crystal  space group  system  functional  remark  result
(0001) surface of β-Si3N4 with 6.0 OH and 6.0 NH groups per square nanometre  -  tetrakis(dimethylamido)hafnium adsorbed on a full inhibitor layer of (dimethylamino)trimethylsilane (bound by SiMe3(NMe2) + H* → SiC3H9* + C2H7N; 2.0 per nm²), less one molecule per cell,, in-plane cell area 1.50 nm², pressure of the gas 10 Pa  transition-state theory on ωB97M-V//r2SCAN+rVV10  not checked against measurements; the slab has a lower form; with estimated vibrations  base-10 logarithm of the equilibrium fractional coverage of the intact adsorbate at 250 °C, without reactions -2.7
amorphous HfO2 with 6.7 OH per nm²  -  reaction O-H* + Hf(NEtMe)4 → O-Hf(NEtMe)3* + HNEtMe (Hf(NEtMe)4 = tetrakis(ethylmethylamido)hafnium) at a full inhibitor layer of butylphosphonic acid (bound by BuPO3H2 + OH* → PC4H10O3* + H2O; 3.3 per nm²), less one molecule per cell,, 1.19 nm² cell, gas at 10 Pa  transition-state theory on optB88-vdW//r2SCAN+rVV10  not checked against measurements; one patch of a glass that a learned potential made; with estimated vibrations  common logarithm of the net per-site reaction rate in s⁻¹ at 150 °C, competition from other reactions ignored 2.6; common logarithm of the net per-site reaction rate in s⁻¹ at 250 °C, competition from other reactions ignored 3.4; common logarithm of the net per-site reaction rate in s⁻¹ at 350 °C, competition from other reactions ignored 2.1
free pair of neutral indium and bismuth atoms  -  lowest electronic state found, relative to the separated-atom limit  scalar-relativistic LDA  not checked against measurements; lacks spin-orbit coupling, which matters here  two-body interaction energy at 1.2 Å separation 142.5 eV; two-body interaction energy at 1.3 Å separation 91.35 eV; two-body interaction energy at 1.4 Å separation 58.72 eV; two-body interaction energy at 1.5 Å separation 37.69 eV; two-body interaction energy at 1.6 Å separation 23.97 eV; two-body interaction energy at 1.8 Å separation 8.957 eV
gas-phase reaction Ti(C5Me5)Cl3 → Ti(C5Me5)Cl2 + Cl  -  -  r2SCAN-D4//PBE0-D3(BJ)  -  bond dissociation energy at 298 K (as an enthalpy) 393.7 kJ mol⁻¹
SiO2  -  O PKA, α-quartz structure, PKA coordinated by 2 Si, 180-atom supercell, T = 0 K, recoil directed away from a bonded neighbor ~3° off that bond axis, 43° from the direction to a bonded atom and 109° from the c axis, impact parameter 1.1 Å to the Si atom 1.2 Å ahead, single trajectory at a PKA energy of 18.8 eV  r2SCAN molecular dynamics  -  potential energy increase ΔU with respect to the ideal lattice after 29.12 fs 13.92 eV; potential energy increase ΔU with respect to the ideal lattice after 41.32 fs 15.38 eV; potential energy increase ΔU with respect to the ideal lattice after 62.85 fs 13.11 eV; potential energy increase ΔU with respect to the ideal lattice after 94.82 fs 13.76 eV; potential energy increase ΔU with respect to the ideal lattice after 141.58 fs 13.34 eV; potential energy increase ΔU with respect to the ideal lattice after 211.02 fs 12.37 eV
surface reaction between Zn(C2H5)2* and MoOF4* giving Zn(C2H5)2F* and MoOF3* on molybdenum (110)  -  -  rev-vdW-DF2  this method puts whole depositions too far uphill; a bond is so stretched that an adsorbate may be little more than its pieces  ΔE_r (each adsorbed species calculated separately) -0.38 eV
wurtzite GaN  P6_3mc  Fe at the Ga position paired with interstitial H (Fe_Ga–H_i), charge +1, spin 5/2, about C3v symmetry, nucleus: Ga with 4 N at 1.90 to 2.01 Å and 1 Fe at 2.65 Å, 2.65 Å from the atom with the most spin, mean of 3 alike  DD-PBE0 on HSE06 geometries  the sign means little, as η is near 1  ⁶⁹Ga nuclear quadrupole coupling eQV_zz/h -24.6 MHz
single Cr atom on suspended pristine single-layer h-BN, 6% biaxial tension applied  -  -  rev-vdW-DF2 on r2SCAN+rVV10 geometries  the same calculation in r2SCAN+rVV10 missed its lab check  adsorption energy at the most stable site, relative to the isolated atom (positive = bound) 0.33 eV; energy at the penetration transition state, referenced to the free atom 3.32 eV
amorphous phase of SrTiO3  -  reaction Ti-O + H2O → Ti-OH + H-O of one molecule with one Ti-O bond, one typical site, d(Ti–O) = 1.87 Å, ∠Ti–O–X = 89°, 91° and 136° to this bond, attacked Ti coordination 4 O, leaving O coordination 2 Ti + 2 Sr  r2SCAN on r2SCAN+rVV10 geometries  the same calculation in r2SCAN+rVV10 missed its lab check on reaction energies; a learned potential made the glass; other bonds change too; the search is unsure in glasses with a metal  reaction energy relative to the gas-phase molecule and the pristine glass (negative = exothermic) -0.11 eV
SiH2I(ads) → SiH2(ads) + I(ads) on NiSi(111) with mixed Ni/Si termination  -  -  optB88-vdW//rev-vdW-DF2  the same calculation in rev-vdW-DF2 missed its lab check  forward barrier E_a,fwd, referenced to the adsorbed reactant 0.26 eV
tetragonal (P42/nmc) HfO2 with Mg on 3.12% of the cation sites and compensating vacancies on 1.56% of the O sites  -  clamped to the polar phase's (111) plane at +2% biaxial strain, in its own lowest orientation, one quasi-random Hf31MgO63 cell  r2SCAN+rVV10  this method missed its lab check; the tetragonal cell is distorted, and is tetragonal only on average; linear only in small fields  direction-averaged clamped-strain static permittivity 33.2; static permittivity normal to the film at fixed strain, with its fourfold axis at about 55° to the film's normal 28.4; lowest principal clamped static permittivity ε^S 17.9; intermediate principal clamped static permittivity ε^S 28.9; highest principal component of the static clamped-strain permittivity 52.7
gaseous LuH  -  name: lutetium monohydride  binary-encounter-Bethe (BEB) theory on Hartree-Fock orbitals with an ωB97M-V threshold  not checked against measurements; Hartree-Fock's electronic state may differ from DFT's  electron-impact TICS at 50 eV 6.15 Å²; electron-impact TICS at 70 eV 5.99 Å²; electron-impact TICS at 100 eV 5.54 Å²; electron-impact TICS at 200 eV 4.31 Å²; electron-impact TICS at 500 eV 2.74 Å²; electron-impact TICS at 1000 eV 1.82 Å²
Nb(110) with a terrace Cl density of 3.3 per nm²  -  etch step *NbCl + *Cl → NbCl2(g) (the Nb is an adatom, and takes Cl from the terrace), 1.23 nm^2 surface supercell  RPBE//r2SCAN+rVV10  not checked against measurements; its electronic state is in doubt; the saddle may be that of another motion  barrier height 0.38 eV; reverse activation barrier relative to the adsorbed products 0.14 eV
the aqueous cleavage of the Si-N bond of Si(NH2)3-NHSiF3 (a cluster model of silicon nitride) by OH⁻  -  3 further explicit waters, etchant at 1 mol/L, associative path  PBE0-D3(BJ)/SMD//B3LYP-D4  this method missed its lab check  G(reactant complex) − G(separated reactants) at 25 °C 12.1 kJ mol⁻¹; Gibbs energy of activation for TS1 measured from the separated reactants (Si-O formation and H transfer, 25 °C) 67.5 kJ mol⁻¹; ΔG(INT) vs. separated reactants (adduct, 25 °C) 31.6 kJ mol⁻¹; relative free energy of TS2 at 25 °C (Si-N cleavage, separated reactants taken as zero) 52.3 kJ mol⁻¹; ΔG of the product complex vs. separated reactants (25 °C) -16.4 kJ mol⁻¹
indium zinc oxide (amorphous, 1 In per 3 Zn)  -  O atom (bonded to 2 In and 2 Zn; 2.64 Å from the defect) at interstitial H (charge -1; as H on metal; nearest metals In at 2.0 Å, In at 2.1 Å, Zn at 2.4 Å, Zn at 2.6 Å and Zn at 2.7 Å)  DFT-r2SCAN  not checked against measurements; a learned potential made the glass; usually not the lowest form at this charge; without the cell's charged background, about 0.2 eV higher per unit of positive charge; with the core hole its sign may differ  initial-state O 1s core-level binding energy shift relative to the O average in the defect-free film -0.26 eV; ΔE_B(O 1s, initial state) with respect to the same site in the defect-free cell -0.29 eV
the reaction Ta(NH3)Cl4* → Ta(HCl)(NH2)Cl3* on N-terminated ε-TaN(10-11)  -  -  r2SCAN+rVV10//rev-vdW-DF2  the same calculation in rev-vdW-DF2 missed its lab check; only an estimate, as no saddle converged; further bonds break past the saddle  forward barrier E_a,fwd, referenced to the adsorbed reactant 1.90 eV
[As(C3H2O4)(OH)4]⁻(aq)  -  trigonal bipyramidal, singlet, ligand bound by 1 carboxyl O; ligand, in any protonation state: malonate  B3LYP-D4/C-PCM with no outer waters  -  distance from the most positive H to its bonded O atom 0.975 Å; zero-point vibrational energy 292.1 kJ mol⁻¹; CN_As 5
Al self-diffusion along the Σ11 (332)[1-10] symmetric tilt grain boundary in fcc Al  -  -  DFT-PBEsol  the same calculation in r2SCAN missed its lab check; may depend on the cell's width  E_m of the Al self-interstitial along [11-3] 0.77 eV
free pair of neutral barium and iridium atoms  -  lowest state found, V(r)/(Z_1Z_2e²/4πε_0r)  scalar-relativistic r2SCAN  not checked against measurements  screening function at r = 0.9 Å 0.00769; screening function at r = 1 Å 0.00531; screening function at r = 1.1 Å 0.00363
bare monoclinic ZrO2(-111)  -  surface Zr atom (bonded to 5 O, and to F of the adsorbate; 1.4 Å below the adsorbate-free surface's top heavy atom) beside reacted XeF2 (split into Xe (on Zr) and 2 × F (on Zr)), coverage 0.75 per nm²  r2SCAN on r2SCAN+rVV10 geometries  other products may be lower  ground-state Bader charge of Zr 2.67 e; Bader charge of Zr with the core hole (hole charge included) 2.74 e
bare α-Al2O3(0001) slab  -  ordered monolayer of the sulfonic acid C10H5F17O3S (R-SO3H → RSO3* + H*, R = 1H,1H,2H,2H-perfluorodecyl, H* on a surface anion)  r2SCAN+rVV10 on rev-vdW-DF2 geometries  not checked against measurements; a small difference, which magnifies errors  grafting energy per additional molecule between grafting densities of 2.56 and 3.41 nm⁻² (negative = favourable) -3.9 eV
the aqueous oxidation of the Si-Si bond of Si(SiH3)F2-SiH3 (a cluster model of silicon) by H2O2  -  3 further explicit waters, etchant at 1 mol/L, multistep oxidation  r2SCAN-D4/SMD//B3LYP-D4  this method missed its lab check  largest free energy barrier at 25 °C measured from the reactants or any preceding minimum 26.1 kJ mol⁻¹; log10 of the Eyring rate constant per bond (s⁻¹) at 25 °C and 1 M etchant 8.2
coincidence interface of RhAl(110) with O-terminated α-quartz SiO2(0001)  -  10:6 lattice match, 0° rotation, strains of 0.9% and -1.1% in SiO2  r2SCAN+rVV10  the same calculation in r2SCAN missed its lab check; an idealized interface; a lower structure may exist; the partner has distorted; the bare oxygen-rich face may have a lower form  thermodynamic work of adhesion 5.23 J/m^2
the gas-phase reaction Co(tmeda)Cl2 → Co(CH3N(CH2)CH2CH2N(CH3)CH3)Cl + HCl  -  tmeda: tetramethylethylenediamine  rev-vdW-DF2//PBE0-D3(BJ)  not checked against measurements; a ground state's spin is unsure  reaction enthalpy at 298 K 226.8 kJ mol⁻¹
ZnO:Ca (50 cat%), layered hexagonal structure with the layers fixed flat  -  fully relaxed Zn24Ca24O48 supercell, one special quasi-random structure  r2SCAN+rVV10  not checked against measurements  unit-cell edge length a 3.673 Å; lattice constant c 4.654 Å
a-InGaZnO (In:Ga:Zn = 1:3:2)  -  Ga atom (neighbours O at 1.80, 1.84, 1.86 and 1.89 Å; nearest metal Ga at 2.84 Å), defect-free, melt-quenched sample 3  HSE06 ΔSCF on r2SCAN geometries  not checked against measurements; a learned potential made the glass  E_B(Ga 2p) − ⟨E_B(Ga 2p, defect-free film)⟩ 0.12 eV
low-k organosilicate glass (SiCOH) with a 1:1 CH3:Si ratio (Si22C22O33H66 supercell)  -  one Ar atom  r2SCAN+rVV10  not checked against measurements; the glass is a bond-switching model; in some cells the top is approximate, as no saddle converged, or the gas only turns or shifts at the saddle, or one of the path's saddles is unconfirmed, so the barrier may be too low  energy barrier for permeation from the gas phase to the highest saddle point on the most favourable path through the glass, median across 5 simulation cells 0.25 eV; median ZPE-corrected permeation barrier over 5 cells, from the free gas to the highest point of the easiest path through the amorphous network 0.26 eV; median of E_TS − E_min for diffusion over 5 cells (TS: highest point of the easiest path through the glass, min: lowest-energy site) 0.43 eV; ZPE-corrected diffusion barrier (highest point on the lowest-barrier path through the glass, relative to the most stable site, median of 5 cells) 0.43 eV
the reaction PO* → O* + P* on Si-terminated CoSi2(111)  -  -  r2SCAN+rVV10//rev-vdW-DF2  the same calculation in rev-vdW-DF2 missed its lab check  forward barrier E_a,fwd, referenced to the adsorbed reactant 0.91 eV
CH3OH(ads) → CH3O(ads) + H(ads) on CoSi(100) with mixed Co/Si termination  -  -  optB88-vdW//rev-vdW-DF2  the same calculation in rev-vdW-DF2 missed its lab check  forward barrier E_a,fwd, referenced to the adsorbed reactant 0.81 eV; transition-state energy referenced to the vapour-phase reactant -0.04 eV
Al/Co-terminated CoAl(110) with one Co atom 0.2 Å below the surface replaced by In  -  In does not stay on-site when relaxed  BEEF-vdW on rescaled rev-vdW-DF2 geometries  the same calculation in rev-vdW-DF2 missed its lab check on pure metals  In_Co defect formation energy with chemical potentials from gas-phase InH3 minus 3/2 H2 for In and the ferromagnetic elemental solid for Co -2.02 eV; segregation energy ΔE_seg referenced to a like site 4.1 Å beneath the surface (negative values favour this site) -3.71 eV
gallium zinc oxide (amorphous, 1 Ga per 1 Zn)  -  Zn atom (neighbours O at 1.93, 2.03 and 2.09 Å; nearest metal Zn at 2.76 Å; 1.88 Å from the defect) with the most spin in its sphere at an O vacancy (charge +1; the missing O was bonded to 4 Zn; nearest metals Zn at 1.9 Å, Zn at 1.9 Å, Zn at 2.1 Å, Zn at 2.8 Å and Ga at 3.3 Å)  DFT-r2SCAN  not checked against measurements; a learned potential made the glass; the isotropic part lacks core polarization; this form is never the stable one in HSE06  A_iso(⁶⁷Zn) 323 MHz; ⁶⁷Zn hyperfine tensor eigenvalue closest to zero 312 MHz; ⁶⁷Zn HFC tensor principal value of intermediate magnitude 317 MHz; ⁶⁷Zn HFC tensor principal value of greatest magnitude 339 MHz
a-InGaZnO (In:Ga:Zn = 2:1:3)  -  O atom (bonded to 2 In and 2 Zn; 2.43 Å from the defect) at an O vacancy holding one H (charge -1; as H on metal; the missing O was bonded to 2 In and 2 Zn; nearest metals Zn at 1.9 Å, In at 1.9 Å, Zn at 2.3 Å, In at 2.6 Å and Zn at 3.7 Å)  LAK on r2SCAN geometries  such values missed their lab check; a learned potential made the glass; it may ionize in a larger cell; metals trap two of the electrons, and in HSE06 such forms are almost never as stable as charge +1  ¹⁷O quadrupolar coupling constant C_Q -1.45 MHz